According to GGA-PBEsol, ordered Ga₀.₄Al₀.₆As₀.₈Sb₀.₂ in R3m has a bulk modulus of 66 GPa.
At the GGA-PBEsol level, CaPbTe2 in R-3m shows a bulk modulus of 42 GPa.
At the MACE-MPA-0 (machine-learned potential) level, AsCl₅Rb₂ in I4mm shows a bulk modulus of 10 GPa.
At the PET-OMat-S (machine-learned potential) level, Au₃CdRh₂Zn₆ in I4mm shows a bulk modulus of 107 GPa.
At the r²SCAN level, LaNiSb in F4̄3m shows a bulk modulus of 84 GPa.
According to SG4, BIn₃P₄ in Amm2 has a bulk modulus of 76 GPa.
According to rVV10, C₂GeN₂S₂ in P1̄ has a bulk modulus of 14 GPa.
At the PET-OMat-S (machine-learned potential) level, Ag₃NbS₂SeTe in Cm shows a bulk modulus of 22 GPa.
According to PET-OMat-S (machine-learned potential), SrNiZn2 in R3m has a bulk modulus of 47 GPa.
According to PET-OMat-S (machine-learned potential), Li₂SnTe₄Zn in I4̄2m has a bulk modulus of 26 GPa.
At the GGA-PBEsol level, CuMoV₂ in P4/mmm shows a bulk modulus of 214 GPa.
According to PET-OMAD-S (machine-learned potential), Pt₃Tl in Pm3̄m has a bulk modulus of 206 GPa.
According to PET-OMat-S (machine-learned potential), AuBr₃Rb₄ in Cmmm has a bulk modulus of 10 GPa.
According to r²SCAN, Ga2AlPAs2 in Cm has a bulk modulus of 79 GPa.
At the PET-OMat-S (machine-learned potential) level, CMgNi₂Ru in P4/mmm shows a bulk modulus of 185 GPa.
According to PET-OMAD-S (machine-learned potential), NaLi2V3O6 in Cm has a bulk modulus of 162 GPa.
At the GGA-PBEsol level, Ta4WRe in P4/mmm shows a bulk modulus of 254 GPa.
According to GGA-PBEsol, K2HfNbO6 in Fm-3m has a bulk modulus of 167 GPa.
At the SevenNet-l3i5 (machine-learned potential) level, BaGa2O4 in I41/a shows a bulk modulus of 93 GPa.
According to GGA-PBEsol, Cu₃Zn₅ in P4/mmm has a bulk modulus of 124 GPa.
At the PET-MAD-S 1.6+D3(BJ) (machine-learned potential) level, Li₂TiF₆ (lithium hexafluorotitanate) in P3̄1m shows a bulk modulus of 68 GPa.
According to PET-OMat-S (machine-learned potential), Cu₂MgSr in P6₃/mmc has a bulk modulus of 37 GPa.
According to PET-OMat-S (machine-learned potential), AlBAsSb in Pmm2 has a bulk modulus of 75 GPa.
According to MACE-MPA-0+D3(BJ) (machine-learned potential), Ga₅In₂P₇ in R3m has a bulk modulus of 78 GPa.